Computed values

Within r2SCAN ΔSCF on r2SCAN+rVV10 geometries, a C atom (in C6H10; bonded to 3 H and C; one of 2 alike) of reacted 3-hexyne (turned into C7H13 (with CH3 from the slab, on Si)) on amorphous SiO2 with 4.1 Si-CH3 per nm² (coverage 0.69 per nm²) (remark: not checked against measurements; one small patch, and a learned potential made the glass; other products may be lower) is found to have a core-level C 1s binding-energy shift (relative to C bonded to 3 H and C in gaseous hexyne) of -1.24 eV, an initial-state part of the C 1s shift (relative to C bonded to 3 H and C in gaseous hexyne) of -0.36 eV and a final-state (screening) part of the C 1s shift (relative to C bonded to 3 H and C in gaseous hexyne) of -0.88 eV.